Within DFT-PBEsol, Zn3CdTe4 in Pm-3m is found to have a DOS within ~0.4 eV of EF of 0.395 states/eV per atom.
Within DFT (LDA), a neutral Cl vacancy in rock-salt NaCl in Fm-3m (32-atom cell) is found to have a total magnetic moment per cell of 0.976 Bohr magnetons and a largest atomic spin magnetic moment of 0.013 Bohr magnetons.
Within DFT-PBE, In4GaAlAs6 in Cm is found to have a cell volume per atom of 28 A^3/atom.
Within DFT (LDA), the (0001) A-type Y2O3 surface in P-3m1 (11.6 Å thin film) is found to have an electron affinity χ of 2.6 eV. Experiment gives Y2O3 (Ia-3) an electron affinity of 1.84 eV.
Within DFT-PBEsol, the (10-11) surface of PtCu4 in R-3m (6.8 Å film) (remark: doubtful: the k-mesh, or the interpolation on it, may be too coarse) is found to have a DOS within ~0.2 eV of EF of 0.418 states/eV per atom.
A (10-10) film of AuCdSn2 (about 12 Å thick (on the ordered crystal's own axes), with Ge for the outermost Sn) was studied in DFT-PBEsol (remark: doubtful), where its DOS within ~0.2 eV of EF equals 0.374 states/eV per atom.
Within DFT-PBE, a neutral germanium-on-aluminum antisite in NaAlGe in P4/nmm (24-atom supercell) is found to have a DOS within ~0.4 eV of EF of 0.186 states/eV per atom.
Within PET-MAD-S 1.6 (machine-learned potential), Hf3Zr2N5 in C2/m is found to have a Voigt–Reuss–Hill shear modulus of 132.7 GPa, a VRH-averaged elastic modulus E of 331.0 GPa, a ν_VRH of 0.248, a vL (polycrystal) of 5.984 km/s, a vt (polycrystal) of 3.466 km/s and a Debye temperature derived from elastic moduli of 502.4 K.
Within DFT-PBE, the (10-10) 4H-SiC surface (5.3 Å layer with hydrogen surface passivation) is found to have an electron affinity χ of 1.6 eV.
Within r²SCAN+rVV10, SrCd in Pm-3m is found to have a DOS within ~0.4 eV of EF of 0.691 states/eV per atom.
Within PET-OMat-S (machine-learned potential), SiSn in Pmm2 is found to have a cell volume per atom of 28 A^3/atom.
A 2D sheet of 1T-SnSe2 in P-3m1 (3-layer) was studied in PBE+D3(BJ), where its cleavage energy equals 0.4 J/m2.